1. reaction IrCp(CO)2* → Ir(cyclo[CCHCHCHCH])(CO)2* + H* on Ir(111) precovered with 1.9 (Cp) per nm², surface cell area 1.61 nm²: optB88-vdW//rev-vdW-DF2 (remark: the same calculation in rev-vdW-DF2 missed its lab check on clean surfaces' barriers; the layer has a lower arrangement that the search missed) apparent activation barrier, referenced to the gas-phase reactant -2.32 eV, change in apparent activation energy relative to the clean surface, both measured from the gas phase 0.33 eV
2. elementary step (CH₃)₃CNH₂* → CH₃C(CH₂)(CH₃)NH₂* + H* on C₆H₆-covered Mo(110) with 1.7 preadsorbed C₆H₆ per nm², surface cell area 1.75 nm²: r2SCAN+rVV10//rev-vdW-DF2 (remark: the same calculation in rev-vdW-DF2 missed its lab check on clean surfaces' barriers; any barrier to entering the layer is left out) apparent activation barrier, referenced to the gas-phase reactant -0.65 eV
3. reaction Ru(cymene)(chd)* → Ru(cyclo[CH2CHCHCHCHCH])(cymene)* + H* on Ru(10-15) precovered with 5.9 CO per nm², 1.69 nm² cell, chd: 1,3-cyclohexadiene, cymene: p-cymene: optB88-vdW//rev-vdW-DF2 (remark: the same calculation in rev-vdW-DF2 missed its lab check on clean surfaces' barriers; the barrier may be too high, as the path starts above the reactants' lowest state; any barrier to entering the layer is left out) apparent activation barrier, referenced to the gas-phase reactant -3.61 eV